Simulation summary

| Formula | System | Functional | Remark | E_form (E_F = electrode Fermi level, μ referenced to molecular O2) [eV] | Reaction energy for O scavenging from this site by the electrode, interstitial incorporation in its interior (negative = exothermic) [eV] | Reaction energy for O scavenging from this site by an existing N vacancy in the electrode (negative = exothermic) [eV] | Relocation energy of oxygen from this site to the nearest interface (negative if favorable) [eV] |
|---|---|---|---|---|---|---|---|
| an O vacancy in a stack of amorphous HfO2 between TiN(001) electrodes | 2.0 Å from the electrode's outer plane at interface 1, at a site bonded to 2 Hf + 1 Ti, 8.6×10¹³ per cm² | r2SCAN meta-GGA | one site in one model; not checked against measurements | 6.02 | 7.62 | 1.39 | 1.85 |